Computed values

Compound; Symmetry; System; Theory; Result
RuO2; No. 205; (111)-oriented surface; DFT (r2SCAN); surface energy 1.46 J m⁻²
V4Ti2O9; No. 165; -; r²SCAN+U; "max. atomic moment 1.85 μB; magnetization 0.00 T; ferromagnetic stabilization energy relative to the lowest competing magnetic order -83 meV per magnetic atom"
Cr3TlO8; No. 12; -; hybrid DFT (HSE06); magnetization M 0.00 μ_B/atom
Fe2Lu7Te2; No. 44; NM calculation; DFT (r2SCAN); formation enthalpy -0.41 eV/atom
Ge2TeSe; No. 166; -; DFT (r2SCAN); magnetization M 0.00 μ_B/atom
CdHg2Te2Se; No. 156; -; DFT (r2SCAN); formation enthalpy -0.36 eV/atom
OsTh2Si2; No. 12; -; r²SCAN+rVV10; formation enthalpy -0.73 eV/atom
TiGeSi; Cmcm; (010) surface; the study of adsorption in HSE06 (starting from r²SCAN's structures); H adsorption energy (HSE06) 0.051 eV
La2ZnNiO6; P21/c; -; r²SCAN+U; "area-averaged γ of the equilibrium crystal shape (ECS) 1.34 J m⁻²; percentage of total facet area from the dominant form in the equilibrium morphology 35 %; equilibrium morphology flatness 1.07; elongation of the Wulff shape 1.024; sphericity (Wulff construction) 0.92; energy of formation for a particle 5 nanometres in size -2.425 eV/atom"
Re2WTa; No. 225; -; DFT (r2SCAN); "elongation of the Wulff shape 1; equilibrium morphology flatness 1; area-averaged γ of the equilibrium crystal shape (ECS) 3.22 J m⁻²; energy of formation for a particle 5 nanometres in size 0.181 eV/atom; sphericity (Wulff construction) 0.95"
Ir2La3B2N3; No. 139; -; DFT (PBEsol); formation enthalpy -1.21 eV/atom
breithauptite (NiSb); P63/mmc; (21-30) surface, no spin; DFT (r2SCAN); surface energy 0.96 J m⁻²
ZnAg2SiSeS3; No. 8; (010)-oriented surface; the study of adsorption in HSE06 (starting from r²SCAN's structures); ΔE_ads(CO) at the HSE06 level -0.26 eV
InZn5La2; No. 38; -; DFT (r2SCAN); magnetization M 0.00 μ_B/atom
Al4Ag4Sc3; No. 71; -; DFT (r2SCAN); magnetization M 0.00 μ_B/atom
CuKTe2; No. 138; -; hybrid DFT (HSE06); "calculated smallest direct gap 1.32 eV; calculated E_gap with SO coupling 1.10 eV"